First-principles data

Compound, Symmetry, System, Functional, Remark, Electron effective mass m* [m_0]
NaAsF6, R-3, -, DFT (PBE), -, 0.76
LuNaSSe, I4_1md, +1.5% uniaxial strain along [110], PBE+rVV10L, -, 0.37
Cs2SnI6, Fm-3m, -, revPBE, -, 0.47
Sr3HfZrO7, I4mm, -, WC, -, 0.51
ordered Cs2Hg0.5Cd0.5Te, R-3m, -1% biaxial strain in the (0001) plane, DFT (PBE), -, 0.33
pre-perovskite PbTiO3, -, -, MS2, -, 1.27
ordered PbZr0.5Ti0.5O3, I4/m, +1% biaxial strain in the (110) plane, DFT (PBEsol), doubtful, 0.83
chalcopyrite-type NaPN2, -, -, DFT (PBEsol), -, 0.88
Cd2ZnSeTe2, P3m1, -, DFT (PBE), -, 0.06
AlN, -, +2% uniaxial strain along [11-20], DFT (PBE), -, 0.30
Li2GaInO4, C2/m, -, DFT (PBEsol), -, 0.36
Y3Al2BN6, P3m1, on the lattice of In3Al2BN6, DFT (PBE), -, 0.29
LuGa2AlO6, Cm, -, LAK, -, 0.34
GaAl2N3, P6_3mc, +3.6% shear strain between [1-100] and [0001], revPBE+D3(BJ), -, 0.26
ordered Mg0.5Zn0.5SnO3, R3, -, DFT (PBE), -, 0.23
ordered Ba0.5Sr0.5HfO3, P4/mmm, -, DFT (PBE), -, 0.46
YGa2N3, Immm, -, WC, -, 0.12
ordered Mg0.5Cd0.5Al2O4, F-43m, -, PBEsol+D3, -, 0.33
CaZrO2I2, P4mm, at 1 GPa, DFT-LDA, -, 0.68
SnGeSi4N8, Pm, "+2.4% uniaxial strain along [100], other dimensions held", DFT (PBE), -, 0.41
ordered W0.75Mo0.25S2, Imm2, -1% biaxial strain in the (010) plane, DFT (PBE), doubtful, 0.52
ordered Ga0.5Al0.5P0.5As0.5, R3m, -, DFT-LDA, -, 0.12
Cd3S2Se, P3m1, "+1.5% biaxial strain in the (0001) plane, other dimensions held", DFT (PBE), -, 0.09
MnGeO3 ilmenite, -, at 10 GPa, LAK, -, 0.35
ordered Hf0.25Zr0.75S2, Amm2, -, DFT (PBE), -, 0.27
Ba2ScTaO6, P4/mmm, -, DFT (PBE), doubtful, 0.45
Cd3MnSe4, Pmm2, -, r2SCAN meta-GGA, -, 0.14
Pb3Zr2S7, I4/mmm, -, r2SCAN meta-GGA, -, 0.31
ordered In0.125Ga0.375Al0.5N, Cm, +1.5% uniaxial strain along [001], r2SCAN meta-GGA, -, 0.24
PbSi4C7, P-6, -, GFN1-xTB (tight binding), -, 0.21
MgSiAs2, Pna21, -, PBE+D3, -, 0.39
monoclinic LaTaO4, -, +1% uniaxial strain along [010], r2SCAN meta-GGA, doubtful, 0.97